Computed values

compound	case	functional	remark	result
H-containing amorphous SiOCN (11 at.% H, simulated as Si40O40N18C10H14)	one H2 molecule, one simulation cell's bottleneck, Si11N5O6 ring, centered 1.84 Å from the closest atom of the pristine glass, closest contact H···H = 1.86 Å	transition-state theory on r2SCAN+rVV10	not checked against measurements; the glass is a bond-switching model; one of the path's saddles is unconfirmed, so the barrier may be too low; uncertain by an order of magnitude or more; a real film may be far more permeable	log10 of the permeability in mol/(m s Pa) (that cell's, dilute gas, 25 °C) -13.9; log10 of the permeability in mol/(m s Pa) (that cell's, dilute gas, 200 °C) -13.5; log10 of the permeability in mol/(m s Pa) (that cell's, dilute gas, 400 °C) -13.2
non-crystalline In–Ga–Zn oxide with [In]:[Ga]:[Zn] = 1:3:6	Ga atom (bonded to 4 O; 2.26 Å from the defect) at an O vacancy (charge +2; the missing O was bonded to 1 In, 1 Ga and 1 Zn; nearest metals Ga at 2.3 Å, Zn at 2.4 Å, In at 2.5 Å, Ga at 2.7 Å and Zn at 3.2 Å)	r²SCAN	such values missed their lab check; a learned potential made the glass	quadrupole coupling C_Q of ⁷¹Ga 14.5 MHz; field-gradient asymmetry η 0.66